First-principles data

Compound & Space group & System & Method & Remark & Result \\
\hline
MoWTa2 & C2/m & - & GGA-PBE & - & density of states within about 0.4 eV of the Fermi level 0.699 states/eV per atom \\
In4TeSeS2 & Cm & 2D sheet, layer number N = 1 & rev-vdW-DF2 & doubtful & electron affinity 4.50 eV \\